| formula | system | method | remark | N 1s BE (vs. E_vac of the adsorbate-free surface, one-point calibration to experiment) [eV] |
|---|---|---|---|---|
| F-terminated Si(100)-(2×1) (one F per dimer atom) | N atom (in C8H24N4Zr; bonded to 2 C and Zr; one of 2 alike) of reacted Zr(NMe2)4 (split into C4H12F2N2Zr (with F2 from the slab, with no bond to the surface) and 2 × C2H6N (on Si)), coverage 0.85 per nm² | r²SCAN ΔSCF on r²SCAN+rVV10 geometries | its lab check passed, but had no case like this; other products may be lower | 403.13 |
| hydroxylated α-Al2O3(0001), with 5.1 terminal OH and 5.1 bridging OH per nm² | N atom (in C9H17N2Zr; bonded to 2 C and Zr; one of 2 alike) of the adsorbed product of the step O-H* + ZrCp(NMe2)3 → O-Zr(C5H5)(NMe2)2* + HNMe2, coverage 0.73 per nm² | PBEsol ΔSCF on r²SCAN+rVV10 geometries | its lab check passed, but had no case like this; the product may have lower forms | 404.01 |